Simulation summary

DFT-r2SCAN predicts that the (110) surface of MgF2 in Pbcn has an IP of 9.03 eV.